Task: estimate the r²SCAN on HSE06 geometries result for the vacancy-Sc pair (VMg–ScMg) in magnesium oxide (charge +1, spin 1, about C2v symmetry, nucleus: O with 6 Mg at 2.07 to 2.13 Å, 2.95 Å from the atom with the most spin, mean of 2 alike) (remark: HSE06, which gave the structure, may spread the hole too far).
Answer: ¹⁷O quadrupole coupling constant -0.79 MHz and local spin population from Voronoi analysis 0.037 electrons

Q: What does r²SCAN on HSE06 geometries give for a substitutional Se impurity at the O site (SeO) in monoclinic zirconia (charge +3, spin 1/2, on the O site with 3 Zr at a mean 2.09 Å, about C1 symmetry, nucleus: O with 1 Se at 1.90 Å and 3 Zr at 2.23 to 2.26 Å, 1.9 Å from the atom with the most spin) (remark: this charge is never the stable one)?
A: The ¹⁷O quadrupole coupling constant is -6.30 MHz and the local spin population from Voronoi analysis is 0.086 electrons.

Q: What does r²SCAN on HSE06 geometries give for the vacancy-Sr pair (VO–SrHf) in HZO [Pc, No. 7] (polar orthorhombic phase, Hf and Zr in alternate (001) planes, charge -1, spin 1/2, on the O site with 2 Hf and 1 Zr at a mean 2.11 Å, about C1 symmetry, nucleus: O with 2 Hf at 2.09 to 2.33 Å and 2 Zr at 2.16 to 2.24 Å, 2.24 Å from the atom with the most spin) (remark: the sign means little, as η is near 1)?
A: The ¹⁷O quadrupole coupling constant is -1.06 MHz.

Task: estimate the r²SCAN on HSE06 geometries result for a substitutional Mo impurity at the Ga site (MoGa) in beta-gallium oxide [C2/m, No. 12] (charge +2, spin 1/2, on the Ga site with 6 O at a mean 2.00 Å, about Cs symmetry, nucleus: O with 3 Ga at 1.91 to 2.11 Å and 1 Mo at 2.09 Å, 2.09 Å from the atom with the most spin, mean of 2 alike).
Answer: ¹⁷O quadrupole coupling constant -2.11 MHz and local spin population from Voronoi analysis 0.030 electrons

Task: estimate the PBEsol on HSE06 geometries result for the W-La pair (WHf–LaHf) in monoclinic hafnium oxide (charge 0, spin 1/2, about C1 symmetry, nucleus: O with 3 Hf at 2.09 to 2.39 Å, 1 W at 2.17 Å and 1 O at 2.32 Å, 2.17 Å from the atom with the most spin) (remark: the sign means little, as η is near 1).
Answer: ¹⁷O quadrupole coupling constant -2.32 MHz

Task: estimate the r²SCAN on HSE06 geometries result for Hf on Al's site next to Zr on Al's site in alpha-Al2O3 [R-3c] (charge -1, spin 1/2, about C1 symmetry, nucleus: O with 3 Al at 1.83 to 2.12 Å and 1 Hf at 2.12 Å, 3.29 Å from the atom with the most spin).
Answer: ¹⁷O quadrupole coupling constant 2.62 MHz and local spin population from Voronoi analysis 0.049 electrons

Q: What does r²SCAN on HSE06 geometries give for Al on Ti's site next to a vacancy of O in tetragonal SrTiO3 [I4/mcm] (charge +2, spin 1/2, on the O site with 4 Sr and 2 Ti at a mean 2.49 Å, about C1 symmetry, nucleus: O with 2 Ti at 1.93 to 2.00 Å and 3 Sr at 2.60 to 2.81 Å, 2.89 Å from the atom with the most spin, mean of 2 alike) (remark: some of the distortion may be the host's own)?
A: The ¹⁷O quadrupole coupling constant is -1.16 MHz and the local spin population from Voronoi analysis is 0.030 electrons.

Q: What does r²SCAN on HSE06 geometries give for the H-Ga pair (H_i–Ga_Ti) in rutile (titanium dioxide) (charge -1, spin 1/2, about C1 symmetry, nucleus: O with 3 Ti at 1.88 to 2.04 Å, 2.04 Å from the atom with the most spin)?
A: The ¹⁷O quadrupole coupling constant is 1.27 MHz and the local spin population from Voronoi analysis is 0.010 electrons.

Task: estimate the r²SCAN on HSE06 geometries result for the O-Zr pair (O_i–Zr_Si) in alpha-quartz silica (charge -1, spin 1/2, about C1 symmetry, nucleus: O with 1 Si at 1.68 Å and 1 Zr at 2.05 Å, part of the defect, 2.04 Å from the atom with the most spin).
Answer: ¹⁷O quadrupole coupling constant -4.73 MHz and local spin population from Voronoi analysis 0.426 electrons

Q: What does r²SCAN on HSE06 geometries give for the O-Hf pair (O_i–Hf_Y) in cubic yttrium oxide [Ia-3, No. 206] (charge 0, spin 1/2, on the Y site with 6 O at a mean 2.28 Å, about C1 symmetry, nucleus: O with 1 Hf at 2.11 Å, 1 O at 2.16 Å and 3 Y at 2.29 to 2.52 Å, part of the defect and with the most spin) (remark: this charge is never the stable one)?
A: The ¹⁷O quadrupole coupling constant is -9.86 MHz and the local spin population from Voronoi analysis is 0.567 electrons.